First-principles data

When Fe8RuS8 in Fm-3m is calculated with r2SCAN meta-GGA, the elastic modulus c11 is 151 GPa, the elastic modulus c12 is 53.9 GPa and the elastic modulus c44 is 41.5 GPa.

When PuPtHg in Cmcm, #63 is calculated with r2SCAN meta-GGA, the density of states at the Fermi level is 0.64 per eV per atom.

We ran r2SCAN meta-GGA on AmAt2·2H2O in C2/c, #15 and found that its CBM effective mass is 0.20 m0.

We ran r2SCAN+rVV10 on Ba6AsTe2Br3 in C2/m, #12 and found that its Ba–As nearest-neighbor distance is 3.22 angstrom, its Ba–Br nearest-neighbor distance is 3.36 angstrom and its Ba–Te nearest-neighbor distance is 3.40 angstrom.